- diamond NV⁻ colour centre with germanium in two cap positions, strain components of +1%, +1% and 0% and an isotope fraction of 0.57% C-13: r2SCAN hyperfine tensors number of nuclear memories per center 0.240
- GdNiSb (F-43m): DFT-r2SCAN formation energy -0.95 eV per atom